DFT results

Q: What does PBEsol give for Tl3OAt in P63/mmc?
A: The elastic Debye temperature is 126.1 K.

Task: estimate the PBEsol result for thortveitite-type cadmium pyrovanadate.
Answer: elastic Debye temperature 337.8 K

Task: estimate the GFN1-xTB (tight binding) result for ordered PbSe0.25Te0.5S0.25 in Cmmm.
Answer: elastic Debye temperature 251.2 K

Q: What does PBEsol give for MoRu2Ni2 in Fmm2?
A: The elastic Debye temperature is 472.6 K.